{"formula": "trigonal In3GaAl2P6", "sg": "#156", "xc": "GGA-PBEsol", "remark": "doubtful", "mean electronic relative permittivity": 9.867, "mean lattice thermal conductivity at 300 K [W/(m K)]": 25.39, "lattice thermal conductivity across the c axis at 300 K [W/(m K)]": 29.88, "lattice thermal conductivity along the c axis at 300 K [W/(m K)]": 16.41, "mean lattice thermal conductivity at 300 K with a single isotope of each element [W/(m K)]": 25.55, "long-wavelength refractive index (mean over directions)": 3.141}